H/Si(100)-(2×1) (1 H per dimer atom, then H → F at 5.1 nm⁻²), recoil ejection of SiF from the surface, SiF with 3 Si-Si bonds to the surface given 8.61 eV of translational energy straight out along the normal, its Si starting 1.52 Å under the highest atom, single run in a 1.18 nm² cell at 0 K
functional: r2SCAN molecular dynamics
potential energy gain after 100.3 fs: 6.47 eV
potential energy gain after 125.8 fs: 6.70 eV